Simulation summary

BN (space group #216), complex formed by H at an interstitial site and N-site O (Hᵢ–O_N), charge +1, spin 1/2, about C3v symmetry; HSE06 (remark: this charge is never the stable one); N↑ − N↓ summed over all B atoms: 0.34 electrons; N↑ − N↓ summed over all H atoms: 0.29 electrons; N↑ − N↓ summed over all N atoms: 0.14 electrons; N↑ − N↓ summed over all O atoms: 0.23 electrons
3C-SiC (space group #216), complex formed by C-site B and C-site B (B_C–B_C), 3C polytype, charge -1, spin 1/2, about C2v symmetry; r²SCAN on HSE06 geometries; N↑ − N↓ summed over all B atoms: 0.47 electrons; N↑ − N↓ summed over all C atoms: 0.28 electrons; N↑ − N↓ summed over all Si atoms: 0.25 electrons